Relaxed structures from a DFT study of these cases, among others:
- the reaction HF(g) → HF(surface, split or whole) on initially bare monoclinic ZrO2(-111), after adsorbing 0.8 HF per nm²
- the reaction HF(g) → HF(surface, split or whole) on initially bare monoclinic ZrO2(-111), after adsorbing 1.5 HF per nm²
- the removal of one surface atom as H2O(g) on initially bare monoclinic ZrO2(-111), after adsorbing 1.5 HF per nm²
- the reaction HF(g) → HF(surface, split or whole) on initially bare monoclinic ZrO2(-111), after adsorbing 3.0 HF per nm²
- the removal of one surface atom as ZrF4(g) on initially bare monoclinic ZrO2(-111), after adsorbing 3.0 HF per nm²
- the removal of one surface atom as H2O(g) on initially bare monoclinic ZrO2(-111), after adsorbing 3.0 HF per nm²
- the reaction HF(g) → HF(surface, split or whole) on initially bare monoclinic ZrO2(-111), after adsorbing 5.3 HF per nm²
- the removal of one surface atom as ZrF4(g) on initially bare monoclinic ZrO2(-111), after adsorbing 5.3 HF per nm²

They can include metastable forms and reference structures, such as a clean host or a free molecule. Learned potentials proposed many of the starting structures, and made any amorphous part.

The surface at one coverage (FHO72Zr36), relaxed in r2SCAN+rVV10 with the first 36 atoms held:
110
Lattice="11.9703 0 0 -4.9808 11.1149 0 0 0 28" pbc="T T F"
O 8.003 3.232 2
O 2.352 6.937 2
O -3.298 10.642 2
O 10.682 0.442 2.446
O 5.031 4.147 2.446
O -0.619 7.852 2.446
O 4.436 0.532 2.537
O -1.214 4.237 2.537
O 5.106 7.942 2.537
O 8.232 0.659 2.926
Zr 9.528 2.347 2.899
O 2.582 4.364 2.926
Zr 3.877 6.052 2.899
O -3.069 8.069 2.926
Zr -1.773 9.757 2.899
O 1.8 2.027 3.142
O 8.12 5.732 3.142
O 2.47 9.437 3.142
Zr 3.832 2.599 3.155
Zr -1.819 6.304 3.155
Zr 4.501 10.009 3.155
Zr 6.307 0.128 3.431
Zr 0.589 0.353 3.428
Zr 0.657 3.833 3.431
Zr 6.909 4.058 3.428
Zr 6.976 7.538 3.431
Zr 1.258 7.763 3.428
O 5.876 2.143 3.948
O 0.226 5.848 3.948
O 6.546 9.553 3.948
O -0.562 2.257 4.149
O 5.758 5.962 4.149
O 0.108 9.667 4.149
O 8.593 3.098 4.498
O 2.943 6.803 4.498
O -2.708 10.508 4.498
O 3.773 2.969 5.145
O -1.871 6.682 5.126
O 4.449 10.378 5.139
O 6.696 0.223 5.512
O 1.05 3.917 5.515
O 7.363 7.624 5.512
O 0.253 0.318 5.737
O 6.567 4.016 5.736
O 0.901 7.715 5.738
Zr 5.534 2.078 6.045
Zr 6.21 9.481 6.045
Zr -0.094 5.77 6.058
O 4.247 0.477 6.177
O -1.402 4.169 6.152
O 4.924 7.887 6.202
Zr -0.276 2.299 6.288
Zr 6.025 6.011 6.301
Zr 0.404 9.706 6.306
Zr 8.628 3.599 6.487
Zr 2.944 7.314 6.513
Zr -2.675 11.038 6.519
O 9.744 1.727 6.623
O 4.096 5.433 6.594
Zr -2.844 7.551 6.729
O -1.541 9.134 6.656
Zr 8.439 0.121 6.765
Zr 2.792 3.862 6.789
O 1.785 1.907 7.095
O 8.09 5.593 7.072
O 2.459 9.307 7.06
O 7.301 1.99 7.3
O 1.653 5.69 7.298
O -3.997 9.404 7.285
O -1.182 6.545 7.636
O 4.58 2.958 7.675
O 5.247 10.364 7.661
O -0.229 2.874 8.305
O 0.479 10.35 8.29
O 6.098 6.517 8.355
O 8.916 3.676 8.629
O 3.341 7.341 8.604
O -2.381 11.07 8.655
O -3.193 7.466 8.848
O 8.126 0.058 8.869
O 2.477 3.81 8.905
Zr 7.852 5.499 9.248
O 0.787 7.659 9.155
Zr 1.465 1.872 9.375
Zr 7.709 2.071 9.374
Zr 2.095 9.23 9.413
Zr -3.616 9.482 9.361
Zr 2.057 5.852 9.489
Zr 4.549 3.318 9.649
Zr -1.126 7.059 9.591
Zr 5.207 10.734 9.631
O 0.242 0.183 9.655
O 6.618 3.906 9.743
O 5.81 1.552 9.941
Zr -1.149 3.594 9.913
Zr 5.017 7.292 9.877
O 6.453 8.908 9.886
Zr -0.504 10.992 9.884
O 0.133 5.344 9.976
O 9.588 1.703 10.246
O 4.123 5.311 10.185
O -1.736 9.078 10.234
O -2.348 5.458 10.329
O 4.029 9.202 10.305
O 3.332 1.764 10.35
O 0.361 2.701 10.804
O 0.966 10.012 10.808
O 6.704 6.385 10.933
F 2.501 7.14 11.033
H 6.471 5.66 11.521

The surface at one coverage (F2H2O72Zr36), relaxed in r2SCAN+rVV10 with the first 36 atoms held:
112
Lattice="11.9703 0 0 -4.9808 11.1149 0 0 0 28" pbc="T T F"
O 8.003 3.232 2
O 2.352 6.937 2
O -3.298 10.642 2
O 10.682 0.442 2.446
O 5.031 4.147 2.446
O -0.619 7.852 2.446
O 4.436 0.532 2.537
O -1.214 4.237 2.537
O 5.106 7.942 2.537
O 8.232 0.659 2.926
Zr 9.528 2.347 2.899
O 2.582 4.364 2.926
Zr 3.877 6.052 2.899
O -3.069 8.069 2.926
Zr -1.773 9.757 2.899
O 1.8 2.027 3.142
O 8.12 5.732 3.142
O 2.47 9.437 3.142
Zr 3.832 2.599 3.155
Zr -1.819 6.304 3.155
Zr 4.501 10.009 3.155
Zr 6.307 0.128 3.431
Zr 0.589 0.353 3.428
Zr 0.657 3.833 3.431
Zr 6.909 4.058 3.428
Zr 6.976 7.538 3.431
Zr 1.258 7.763 3.428
O 5.876 2.143 3.948
O 0.226 5.848 3.948
O 6.546 9.553 3.948
O -0.562 2.257 4.149
O 5.758 5.962 4.149
O 0.108 9.667 4.149
O 8.593 3.098 4.498
O 2.943 6.803 4.498
O -2.708 10.508 4.498
O 3.775 2.988 5.13
O -1.868 6.689 5.125
O 4.446 10.387 5.146
O 6.704 0.217 5.514
O 1.048 3.915 5.512
O 7.366 7.63 5.51
O 0.257 0.325 5.733
O 6.559 4.017 5.736
O 0.913 7.729 5.738
Zr 6.201 9.491 6.041
O 4.247 0.466 6.131
Zr 5.55 2.072 6.052
Zr -0.092 5.773 6.053
O -1.4 4.172 6.164
O 4.922 7.887 6.184
Zr -0.291 2.313 6.295
Zr 6.038 6.015 6.313
Zr 0.409 9.714 6.304
Zr 8.603 3.589 6.489
Zr 2.951 7.326 6.517
Zr -2.667 11.025 6.488
O 9.752 1.733 6.614
O 4.117 5.431 6.638
Zr -2.849 7.552 6.729
O -1.539 9.142 6.662
Zr 8.432 0.151 6.8
Zr 2.796 3.873 6.757
O 1.775 1.903 7.09
O 8.102 5.599 7.068
O 2.467 9.321 7.089
O 7.312 1.99 7.3
O 1.663 5.702 7.286
O -3.996 9.416 7.287
O 4.47 2.847 7.632
O -1.163 6.565 7.624
O 5.263 10.38 7.667
O -0.194 2.882 8.35
O 6.146 6.641 8.343
O 0.494 10.402 8.285
O 9.002 3.675 8.602
O 3.358 7.356 8.608
O -2.37 11.098 8.627
O -3.175 7.474 8.844
O 8.139 0.107 8.918
O 2.471 3.806 8.897
O 6.491 3.961 9.148
O 0.816 7.672 9.161
Zr 1.563 1.817 9.254
Zr 7.853 5.479 9.251
Zr 2.131 9.254 9.404
Zr -3.595 9.482 9.36
Zr 7.727 2.145 9.497
Zr 2.065 5.856 9.484
Zr 4.557 3.355 9.576
Zr -1.1 7.075 9.568
Zr 5.245 10.747 9.631
O 0.313 0.214 9.732
Zr -1.257 3.622 9.871
Zr 5.043 7.301 9.866
O 6.498 8.932 9.947
Zr -0.467 11.019 9.89
O 5.821 1.639 10.016
O 0.156 5.301 9.955
O 9.797 1.648 10.161
O 4.136 5.321 10.153
O -1.708 9.111 10.214
O 3.322 1.755 10.328
O -2.292 5.495 10.266
O 4.051 9.202 10.297
O 0.994 10.043 10.803
O 0.405 2.704 10.932
O 6.719 6.305 10.902
F 8.111 3.421 11.073
F 2.497 7.11 11.052
H 0.166 1.988 11.529
H 6.613 5.669 11.616

The surface at one coverage (F4H4O72Zr36), relaxed in r2SCAN+rVV10 with the first 36 atoms held:
116
Lattice="11.9703 0 0 -4.9808 11.1149 0 0 0 28" pbc="T T F"
O 8.003 3.232 2
O 2.352 6.937 2
O -3.298 10.642 2
O 10.682 0.442 2.446
O 5.031 4.147 2.446
O -0.619 7.852 2.446
O 4.436 0.532 2.537
O -1.214 4.237 2.537
O 5.106 7.942 2.537
O 8.232 0.659 2.926
Zr 9.528 2.347 2.899
O 2.582 4.364 2.926
Zr 3.877 6.052 2.899
O -3.069 8.069 2.926
Zr -1.773 9.757 2.899
O 1.8 2.027 3.142
O 8.12 5.732 3.142
O 2.47 9.437 3.142
Zr 3.832 2.599 3.155
Zr -1.819 6.304 3.155
Zr 4.501 10.009 3.155
Zr 6.307 0.128 3.431
Zr 0.589 0.353 3.428
Zr 0.657 3.833 3.431
Zr 6.909 4.058 3.428
Zr 6.976 7.538 3.431
Zr 1.258 7.763 3.428
O 5.876 2.143 3.948
O 0.226 5.848 3.948
O 6.546 9.553 3.948
O -0.562 2.257 4.149
O 5.758 5.962 4.149
O 0.108 9.667 4.149
O 8.593 3.098 4.498
O 2.943 6.803 4.498
O -2.708 10.508 4.498
O 3.777 2.985 5.132
O -1.878 6.678 5.129
O 4.446 10.405 5.128
O 6.7 0.21 5.511
O 1.047 3.92 5.516
O 7.368 7.615 5.512
O 0.249 0.326 5.738
O 6.574 4.029 5.733
O 0.914 7.728 5.735
Zr 5.553 2.075 6.05
Zr -0.101 5.774 6.05
Zr 6.218 9.486 6.048
O 4.257 0.471 6.176
O -1.399 4.163 6.19
O 4.919 7.88 6.151
Zr -0.267 2.315 6.328
Zr 6.035 6.017 6.292
Zr 0.395 9.722 6.31
Zr 8.616 3.576 6.505
Zr 2.957 7.306 6.485
Zr -2.69 11.01 6.489
O 4.109 5.446 6.616
O -1.536 9.136 6.622
O 9.771 1.729 6.652
Zr -2.856 7.581 6.749
Zr 8.439 0.164 6.761
Zr 2.796 3.874 6.767
O 1.815 1.901 7.074
O 8.105 5.587 7.096
O 2.461 9.309 7.079
O 7.316 2.003 7.282
O 1.664 5.702 7.291
O -3.985 9.409 7.277
O 4.543 2.94 7.628
O -1.166 6.571 7.621
O 5.158 10.276 7.62
O 6.128 6.63 8.334
O 0.491 10.316 8.339
O -0.137 2.93 8.356
O 3.357 7.378 8.602
O -2.282 11.079 8.599
O 8.978 3.669 8.693
O 8.12 0.076 8.889
O 2.496 3.805 8.892
O -3.178 7.517 8.87
O 0.2 0.232 9.162
Zr 7.863 5.52 9.219
O 0.858 7.651 9.169
Zr 2.214 9.188 9.25
Zr 1.561 1.773 9.251
O 6.569 3.951 9.43
Zr 7.727 2.076 9.543
Zr 2.072 5.836 9.49
Zr -3.583 9.542 9.49
Zr 4.58 3.342 9.584
Zr -1.089 7.072 9.558
Zr 5.25 10.762 9.56
O 5.779 1.519 9.849
Zr -1.21 3.633 9.915
Zr 5.046 7.306 9.868
Zr -0.586 11.016 9.863
O 0.159 5.306 10.012
O 6.501 8.98 10.002
O 9.811 1.62 10.094
O 4.151 5.358 10.127
O -1.512 9.021 10.138
O 3.366 1.781 10.29
O -2.34 5.513 10.302
O 4.036 9.17 10.267
F 6.74 6.367 10.837
O 0.486 2.623 10.861
O 1.082 10.027 10.898
F 2.458 7.063 11.096
F -3.151 10.773 11.083
F 7.787 2.596 11.5
H 1.003 9.431 11.65
H 0.436 2.229 11.735
H 9.217 3.031 12.062
O 10.087 3.509 12.13
H 9.843 4.409 12.381

The surface at one coverage (F4H4O72Zr36), relaxed in r2SCAN+rVV10 with the first 36 atoms held:
116
Lattice="11.9703 0 0 -4.9808 11.1149 0 0 0 28" pbc="T T F"
O 8.003 3.232 2
O 2.352 6.937 2
O -3.298 10.642 2
O 10.682 0.442 2.446
O 5.031 4.147 2.446
O -0.619 7.852 2.446
O 4.436 0.532 2.537
O -1.214 4.237 2.537
O 5.106 7.942 2.537
O 8.232 0.659 2.926
Zr 9.528 2.347 2.899
O 2.582 4.364 2.926
Zr 3.877 6.052 2.899
O -3.069 8.069 2.926
Zr -1.773 9.757 2.899
O 1.8 2.027 3.142
O 8.12 5.732 3.142
O 2.47 9.437 3.142
Zr 3.832 2.599 3.155
Zr -1.819 6.304 3.155
Zr 4.501 10.009 3.155
Zr 6.307 0.128 3.431
Zr 0.589 0.353 3.428
Zr 0.657 3.833 3.431
Zr 6.909 4.058 3.428
Zr 6.976 7.538 3.431
Zr 1.258 7.763 3.428
O 5.876 2.143 3.948
O 0.226 5.848 3.948
O 6.546 9.553 3.948
O -0.562 2.257 4.149
O 5.758 5.962 4.149
O 0.108 9.667 4.149
O 8.593 3.098 4.498
O 2.943 6.803 4.498
O -2.708 10.508 4.498
O 3.773 2.992 5.136
O -1.873 6.69 5.129
O 4.451 10.411 5.127
O 6.696 0.209 5.51
O 1.055 3.918 5.515
O 7.371 7.618 5.51
O 0.253 0.327 5.733
O 6.572 4.032 5.731
O 0.915 7.727 5.736
Zr 6.219 9.483 6.049
Zr 5.535 2.083 6.07
Zr -0.099 5.771 6.052
O 4.917 7.884 6.139
O 4.249 0.467 6.17
O -1.402 4.167 6.156
Zr -0.267 2.316 6.298
Zr 6.037 6.019 6.292
Zr 0.397 9.724 6.306
Zr 8.611 3.584 6.492
Zr 2.955 7.309 6.482
Zr -2.691 11.007 6.493
O 4.113 5.452 6.629
O -1.535 9.136 6.634
O 9.778 1.732 6.653
Zr 8.439 0.165 6.753
Zr 2.817 3.868 6.789
Zr -2.854 7.579 6.754
O 1.8 1.904 7.094
O 8.11 5.597 7.086
O 2.462 9.319 7.075
O 7.321 1.999 7.27
O 1.669 5.7 7.297
O -3.986 9.409 7.284
O -1.175 6.554 7.628
O 5.164 10.28 7.625
O 4.522 2.914 7.651
O -0.138 2.997 8.321
O 6.147 6.673 8.317
O 0.505 10.343 8.332
O 8.986 3.667 8.646
O 3.354 7.408 8.593
O -2.293 11.079 8.61
O 8.137 0.097 8.89
O 2.499 3.814 8.936
O -3.173 7.509 8.89
O 0.84 7.668 9.131
O 0.196 0.269 9.178
Zr 7.867 5.511 9.208
Zr 1.573 1.792 9.252
O 6.547 3.97 9.27
Zr 2.211 9.196 9.251
Zr 7.72 2.101 9.504
Zr 2.063 5.864 9.487
Zr -3.574 9.546 9.499
Zr -1.09 7.062 9.567
Zr 5.25 10.781 9.56
Zr 4.572 3.371 9.679
Zr -1.212 3.619 9.841
Zr 5.054 7.342 9.835
O 5.801 1.527 9.875
Zr -0.57 11.025 9.857
O 0.167 5.31 10.012
O 6.499 9 9.999
O 9.813 1.667 10.126
O 4.13 5.43 10.131
O -1.506 9.03 10.134
O 3.354 1.755 10.286
O -2.33 5.455 10.291
O 4.038 9.195 10.262
F 6.706 6.328 10.837
O 0.421 2.629 10.895
O 1.079 10.024 10.901
F 2.398 7.142 11.073
F -3.215 10.726 11.126
F 7.793 2.856 11.392
H 0.3 1.999 11.613
H 0.968 9.389 11.616
H 6.282 3.282 11.841
O 5.34 3.592 11.836
H 5.383 4.545 11.989

The surface at one coverage (F7H7O72Zr36), relaxed in r2SCAN+rVV10 with the first 36 atoms held:
122
Lattice="11.9703 0 0 -4.9808 11.1149 0 0 0 28" pbc="T T F"
O 8.003 3.232 2
O 2.352 6.937 2
O -3.298 10.642 2
O 10.682 0.442 2.446
O 5.031 4.147 2.446
O -0.619 7.852 2.446
O 4.436 0.532 2.537
O -1.214 4.237 2.537
O 5.106 7.942 2.537
O 8.232 0.659 2.926
Zr 9.528 2.347 2.899
O 2.582 4.364 2.926
Zr 3.877 6.052 2.899
O -3.069 8.069 2.926
Zr -1.773 9.757 2.899
O 1.8 2.027 3.142
O 8.12 5.732 3.142
O 2.47 9.437 3.142
Zr 3.832 2.599 3.155
Zr -1.819 6.304 3.155
Zr 4.501 10.009 3.155
Zr 6.307 0.128 3.431
Zr 0.589 0.353 3.428
Zr 0.657 3.833 3.431
Zr 6.909 4.058 3.428
Zr 6.976 7.538 3.431
Zr 1.258 7.763 3.428
O 5.876 2.143 3.948
O 0.226 5.848 3.948
O 6.546 9.553 3.948
O -0.562 2.257 4.149
O 5.758 5.962 4.149
O 0.108 9.667 4.149
O 8.593 3.098 4.498
O 2.943 6.803 4.498
O -2.708 10.508 4.498
O 3.769 2.966 5.138
O -1.867 6.692 5.128
O 4.443 10.388 5.135
O 6.702 0.207 5.513
O 1.054 3.906 5.52
O 7.364 7.624 5.519
O 0.257 0.331 5.725
O 0.92 7.722 5.741
O 6.566 4.027 5.75
Zr 5.545 2.078 6.066
Zr -0.098 5.77 6.05
Zr 6.211 9.5 6.069
O 4.252 0.459 6.175
O -1.398 4.178 6.18
O 4.928 7.883 6.204
Zr -0.28 2.317 6.306
Zr 0.407 9.715 6.282
Zr 6.036 6.03 6.354
Zr 8.605 3.594 6.49
Zr 2.969 7.288 6.491
Zr -2.684 10.99 6.475
O 9.754 1.754 6.603
O 4.095 5.423 6.594
O -1.529 9.134 6.627
Zr -2.856 7.575 6.735
Zr 8.465 0.168 6.768
Zr 2.82 3.848 6.778
O 1.794 1.867 7.098
O 8.12 5.615 7.065
O 2.485 9.3 7.077
O 7.321 1.998 7.28
O 1.652 5.677 7.302
O -3.98 9.418 7.277
O -1.156 6.576 7.633
O 5.239 10.398 7.643
O 4.51 2.873 7.66
O 0.511 10.321 8.293
O -0.189 2.864 8.353
O 6.077 6.5 8.396
O 3.319 7.335 8.58
O -2.316 11.046 8.642
O 8.976 3.684 8.657
O 8.098 0.097 8.885
O 2.464 3.767 8.912
O -3.163 7.523 8.877
Zr 1.527 1.787 9.215
Zr 7.801 5.5 9.203
O 0.836 7.651 9.219
Zr 2.233 9.159 9.211
O 6.529 3.893 9.293
O 0.272 0.172 9.505
Zr 7.705 2.1 9.476
Zr 2.049 5.822 9.453
Zr -3.478 9.494 9.492
Zr -1.096 7.055 9.572
F 6.452 8.821 9.64
Zr 4.544 3.305 9.69
Zr 5.203 10.847 9.656
Zr -0.519 11.017 9.813
O 5.791 1.496 9.922
Zr -1.257 3.673 9.905
O 0.145 5.286 9.988
O 9.753 1.682 10.063
O 4.061 5.295 10.143
Zr 4.911 7.205 10.088
O -1.488 9.093 10.134
O 4.043 9.207 10.125
O 3.298 1.684 10.302
O -2.343 5.498 10.269
F 0.46 2.643 10.827
F 1.098 10.015 10.808
O 6.752 6.223 10.878
F 2.627 7.14 10.985
F 7.793 2.803 11.451
F -3.766 9.598 11.466
H 7.047 6.665 11.68
O 5.754 10.423 11.824
H 6.219 3.221 11.891
O 5.293 3.553 11.857
H 6.723 10.26 11.88
H 5.366 4.51 11.984
F 5.17 7.794 11.999
H 9.289 3.181 12.123
O 10.243 3.433 12.125
H 5.368 9.546 12.053
H 10.72 2.655 12.441

The surface at one coverage (F9H9O72Zr36), relaxed in r2SCAN+rVV10 with the first 36 atoms held:
126
Lattice="11.9703 0 0 -4.9808 11.1149 0 0 0 28" pbc="T T F"
O 8.003 3.232 2
O 2.352 6.937 2
O -3.298 10.642 2
O 10.682 0.442 2.446
O 5.031 4.147 2.446
O -0.619 7.852 2.446
O 4.436 0.532 2.537
O -1.214 4.237 2.537
O 5.106 7.942 2.537
O 8.232 0.659 2.926
Zr 9.528 2.347 2.899
O 2.582 4.364 2.926
Zr 3.877 6.052 2.899
O -3.069 8.069 2.926
Zr -1.773 9.757 2.899
O 1.8 2.027 3.142
O 8.12 5.732 3.142
O 2.47 9.437 3.142
Zr 3.832 2.599 3.155
Zr -1.819 6.304 3.155
Zr 4.501 10.009 3.155
Zr 6.307 0.128 3.431
Zr 0.589 0.353 3.428
Zr 0.657 3.833 3.431
Zr 6.909 4.058 3.428
Zr 6.976 7.538 3.431
Zr 1.258 7.763 3.428
O 5.876 2.143 3.948
O 0.226 5.848 3.948
O 6.546 9.553 3.948
O -0.562 2.257 4.149
O 5.758 5.962 4.149
O 0.108 9.667 4.149
O 8.593 3.098 4.498
O 2.943 6.803 4.498
O -2.708 10.508 4.498
O 3.758 2.937 5.131
O -1.892 6.642 5.131
O 4.427 10.347 5.131
O 6.689 0.182 5.52
O 1.039 3.887 5.52
O 7.359 7.592 5.52
O 0.262 0.321 5.734
O 6.582 4.026 5.734
O 0.932 7.731 5.734
Zr 5.544 2.068 6.059
Zr -0.106 5.773 6.059
Zr 6.214 9.478 6.059
O 4.266 0.462 6.29
Zr -0.27 2.296 6.318
O -1.385 4.166 6.291
Zr 6.05 6.001 6.318
O 4.935 7.871 6.29
Zr 0.4 9.706 6.318
O 9.738 1.725 6.526
Zr 8.614 3.548 6.494
O 4.087 5.43 6.526
Zr 2.963 7.253 6.493
O -1.563 9.135 6.526
Zr -2.687 10.958 6.494
Zr 8.464 0.166 6.753
Zr 2.814 3.871 6.753
Zr -2.837 7.576 6.753
O 1.826 1.858 7.114
O 8.146 5.563 7.114
O 2.496 9.268 7.114
O 7.303 1.99 7.261
O 1.653 5.695 7.261
O -3.997 9.4 7.261
O 4.569 3.004 7.609
O -1.081 6.709 7.609
O 5.239 10.414 7.609
O -0.287 2.616 8.373
O 6.033 6.321 8.373
O 0.383 10.026 8.373
O 8.926 3.517 8.725
O 3.276 7.223 8.725
O -2.375 10.927 8.725
O 8.167 0.114 8.874
O 2.517 3.819 8.874
O -3.134 7.524 8.874
Zr 1.465 1.728 9.199
Zr 7.785 5.433 9.199
Zr 2.135 9.138 9.199
Zr 7.63 2.033 9.546
Zr 1.979 5.738 9.546
Zr -3.671 9.443 9.546
O 0.221 0.162 9.606
O 5.68 1.446 9.555
Zr 4.529 3.243 9.628
O 6.541 3.867 9.607
O 0.03 5.151 9.555
Zr -1.122 6.948 9.628
O 0.891 7.572 9.606
O 6.35 8.856 9.555
Zr 5.198 10.653 9.628
Zr -1.262 3.648 9.961
Zr 5.058 7.353 9.961
Zr -0.592 11.058 9.961
O 3.257 1.751 10.208
O -2.394 5.456 10.208
O 3.927 9.161 10.208
O 9.746 1.578 10.388
O 4.095 5.282 10.388
O -1.555 8.987 10.388
F 0.584 2.738 10.765
F 6.904 6.443 10.765
F 1.253 10.147 10.765
H 9.731 1.612 11.358
H 4.08 5.318 11.358
H -1.57 9.023 11.359
F 7.483 2.132 11.533
F 1.832 5.837 11.533
F -3.818 9.542 11.533
O 5.009 2.988 11.897
F -1.538 3.638 11.903
O -0.642 6.693 11.897
F 4.781 7.342 11.903
O 5.679 10.399 11.897
F -0.869 11.047 11.903
H 5.962 2.762 11.994
H 0.311 6.467 11.994
H 6.632 10.172 11.993
H 4.526 2.222 12.245
H -1.124 5.927 12.245
H 5.196 9.634 12.246

The surface at one coverage (F14H14O72Zr36), relaxed in r2SCAN+rVV10 with the first 36 atoms held:
136
Lattice="11.9703 0 0 -4.9808 11.1149 0 0 0 28" pbc="T T F"
O 8.003 3.232 2
O 2.352 6.937 2
O -3.298 10.642 2
O 10.682 0.442 2.446
O 5.031 4.147 2.446
O -0.619 7.852 2.446
O 4.436 0.532 2.537
O -1.214 4.237 2.537
O 5.106 7.942 2.537
O 8.232 0.659 2.926
Zr 9.528 2.347 2.899
O 2.582 4.364 2.926
Zr 3.877 6.052 2.899
O -3.069 8.069 2.926
Zr -1.773 9.757 2.899
O 1.8 2.027 3.142
O 8.12 5.732 3.142
O 2.47 9.437 3.142
Zr 3.832 2.599 3.155
Zr -1.819 6.304 3.155
Zr 4.501 10.009 3.155
Zr 6.307 0.128 3.431
Zr 0.589 0.353 3.428
Zr 0.657 3.833 3.431
Zr 6.909 4.058 3.428
Zr 6.976 7.538 3.431
Zr 1.258 7.763 3.428
O 5.876 2.143 3.948
O 0.226 5.848 3.948
O 6.546 9.553 3.948
O -0.562 2.257 4.149
O 5.758 5.962 4.149
O 0.108 9.667 4.149
O 8.593 3.098 4.498
O 2.943 6.803 4.498
O -2.708 10.508 4.498
O 3.775 2.966 5.142
O -1.887 6.659 5.142
O 4.433 10.376 5.127
O 6.694 0.228 5.521
O 1.048 3.908 5.526
O 7.372 7.595 5.511
O 6.583 4.014 5.73
O 0.915 7.732 5.733
O 0.241 0.319 5.755
Zr 5.541 2.073 6.065
Zr -0.109 5.801 6.076
Zr 6.21 9.472 6.072
O 4.247 0.475 6.219
O -1.395 4.178 6.229
O 4.936 7.852 6.198
Zr -0.267 2.323 6.335
Zr 6.048 5.994 6.26
Zr 0.373 9.733 6.29
Zr 8.623 3.582 6.49
Zr 2.967 7.3 6.494
Zr -2.717 10.976 6.489
O 9.756 1.736 6.596
O 4.095 5.437 6.608
O -1.564 9.14 6.56
Zr 8.47 0.151 6.765
Zr 2.804 3.852 6.775
Zr -2.838 7.565 6.787
O 1.801 1.878 7.111
O 8.103 5.595 7.116
O 2.424 9.32 7.051
O 1.665 5.703 7.292
O -4.006 9.363 7.294
O 7.31 1.994 7.354
O 5.13 10.259 7.621
O 4.585 2.965 7.652
O -1.077 6.683 7.67
O -0.152 2.884 8.382
O 6.082 6.322 8.351
O 0.399 10.175 8.373
O 8.952 3.639 8.628
O 3.232 7.421 8.617
O -2.369 10.991 8.585
H 5.268 6.518 8.841
O 8.114 0.042 8.906
O 2.497 3.828 8.902
O -3.192 7.504 8.915
O 0.134 0.082 9.241
Zr 2.119 9.172 9.159
Zr 1.468 1.673 9.253
Zr 7.853 5.465 9.263
Zr 2.216 5.866 9.436
F 9.918 1.582 9.514
Zr 7.78 2.102 9.51
O 6.596 3.792 9.64
O 0.918 7.567 9.61
Zr -3.624 9.491 9.572
Zr 4.51 3.387 9.655
F 0.168 5.157 9.657
Zr -1.123 7.136 9.716
Zr 5.177 10.576 9.681
F 5.782 1.417 9.767
O 6.34 8.846 9.844
Zr -0.752 10.935 9.936
Zr -1.276 3.611 9.969
O 3.376 1.751 10.102
O -2.248 5.467 10.147
O -1.557 9.087 10.141
O 4.125 5.339 10.212
H 6.172 7.992 10.268
O 3.7 9.325 10.552
F 1.074 10.071 10.81
O 0.286 2.374 10.885
F 7.03 6.345 10.882
F -3.046 11.01 10.976
F 8.948 3.084 11.069
H 3.884 8.609 11.202
H 7.206 0.157 11.497
O 7.708 0.994 11.493
H -0.017 1.668 11.479
F 1.997 5.624 11.492
F 10.385 0.192 11.557
O -3.766 8.558 11.65
H 7.835 7.658 11.727
F 4.594 3.422 11.815
F -0.785 6.978 11.771
H 8.584 0.823 11.886
O -0.77 4.383 12.078
H -0.862 5.362 12.134
O 4.336 0.213 12.172
F 4.016 7.393 12.225
H 0.151 4.196 12.302
H -3.037 8.694 12.289
H 3.694 0.903 12.383
Zr 4.103 5.417 12.351
H -1.067 8.24 12.714
H -0.919 10.509 12.662
O -1.493 8.999 13.19
F 5.763 5.512 13.286
F 2.977 4.784 13.769
H -1.433 8.799 14.128
